Computed values

## cubic InAl₃Sb₄ in #215, Hᵢ center
r2SCAN, against HSE06's band edges results
EC − ED: 0.90 eV
distance of the deepest charge transition level from the closer band edge: 0.60 eV
energy of the defect's acceptor level (E_VBM = 0): 0.60 eV
formation energy of H_i⁺ at the VBM: 1.33 eV

## orthorhombic TiGeSi in #43
r²SCAN results
G: 107 GPa
Young's modulus E: 254 GPa